Calculated properties

Zr₂SiGeO₈ (I-4) was studied in PET-OMat-S (machine-learned potential), where its energy of mixing from ZrGeO4 and ZrSiO4 in the I41/a structure equals 4.909 meV/atom.